Computed values

monoclinic Tl₄ScIn₃S₈ [Cc, monoclinic] by HSE => computed band gap 2.57 eV
monoclinic Mg₁₂Cd₅SnSe₆S₁₂ [Cm, monoclinic] by HSEsol => computed band gap 1.85 eV
W8Sb3As3Se16 [P3] by HSE => computed band gap 1.33 eV
monoclinic Ca₂AuBi [P2₁/m, monoclinic] by HSE06 with spin-orbit coupling => computed band gap 0.50 eV